First-principles data

near-interface Ga_Hf in an a-HfO2/a-InGaZn4O7 stack, site in the amorphous HfO2 film, 0.4 Å off interface 2, CN = 7 (O) by HISS (remark: one site in one model; involves a charge at which the stack's own anions bond to each other; the same calculation in HSE06 missed its lab check) → ε(+1/-1) − E_VBM, a-InGaZn4O7 2.05 eV
fluorine interstitial near the heterointerface of an amorphous Al2O3 film on amorphous InGaZn4O7, in InGaZn4O7 (amorphous), d = 7.0 Å from interface 1, bonded neighbours 1 In + 1 Zn and 1 In + 1 Zn in charge states +1 and -1, respectively by HISS (remark: one site in one model; involves a charge at which the stack's own anions bond to each other; the same calculation in HSE06 missed its lab check) → ε(+1/-1) − E_VBM, a-InGaZn4O7 1.76 eV